DFT results

* SnTi3 [Pm-3m, #221], chromium-on-tin substitution (CrSn), 1 of 8 replaced: HSEsol density of states within about 0.4 eV of the Fermi level 0.849 states/eV per atom
* Ag2Pt5Rh2 [Imm2, #44]: r²SCAN+rVV10 (remark: doubtful: it includes the strain energy of another functional's geometry) energy of mixing from Rh4Pt5 and Ag4Pt5 in the I4/mmm structure 83.16 meV/atom
* CoMo2Rh5 [Amm2, #38]: DFT-r2SCAN lattice constant a 4.318 Å, lattice constant b 5.420 Å, lattice constant c 9.376 Å
* Mo3Ta2 [P4/mmm, #123], (110) facet, film thickness 6.7 Å: DFT (LDA) (remark: doubtful: it includes the strain energy of another functional's geometry) surface energy 3.43 J/m2
* Mo6NbTaTi [Fmm2, #42], (100) facet, film thickness 9.1 Å: DFT-r2SCAN surface energy 2.72 J/m2
* C6Ga4In3Tl [Pm, #6]: PET-MAD-S 1.6 (machine-learned potential) formation energy 0.82 eV/atom
* Ca2O6PbSn [P2_1/c, #14], (010) facet, film thickness 11.6 Å: DFT-HSE06 calculated smallest direct gap 2.385 eV
* PtRu6Ta5 [C2/m, #12], neutral vacant tantalum site (VTa) (site 2 of 3), 24-atom supercell, referenced to the pure elements: SevenNet-0 (machine-learned potential) formation energy 1.89 eV
* Si2V2W [P4/mbm, #127], (100) facet, film thickness 12.9 Å: DFT (LDA) work function 4.67 eV
* chalcopyrite P2SnZn, vanadium-on-tin substitution, 1 of 8 replaced: DFT-r2SCAN lattice constant a 5.628 Å, lattice constant c 11.24 Å, mean distance from the doped site to its 4 nearest neighbours 2.339 Å, change in volume per atom -1.467 %
* Cu3Au-type Ir3V, palladium-on-vanadium substitution (Pd_V), 1 of 8 replaced: DFT-HSE06 substitution energy 3.25 eV
* BaBi2O4 [R-3m, #166]: r²SCAN+rVV10 hole mass (harmonic mean over directions) 1.211 m_e